Calculated properties

## Nb2CSb2 (R-3m)
r2SCAN+rVV10 results
DOS at E_F: 0.45 per eV per atom

## BaAgZn2 (R3m)
r2SCAN results
DOS at E_F: 0.52 per eV per atom

## Sr3CuIn3 (C2/m)
r2SCAN results
DOS at E_F: 0.62 per eV per atom

## Pt2AuSi4 (R-3m)
r2SCAN results
DOS at E_F: 0.23 per eV per atom

## HfTiSb (Pnma)
r2SCAN results
DOS at E_F: 0.55 per eV per atom

## CuSn4 (I4/mmm)
r2SCAN results
DOS at E_F: 0.49 per eV per atom

## Ba9In4H (I4/m)
r2SCAN results
DOS at E_F: 1.18 per eV per atom

## LaNi4Sn6 (Fmm2)
r2SCAN results
DOS at E_F: 0.47 per eV per atom